Computed values

PBEsol predicts that CdAg (P4/mmm) (remark: doubtful: the cell and its end members may not have kept one structure) has a ΔH_mix from the Fm3̄m end members Cd and Ag of -85.52 meV/atom.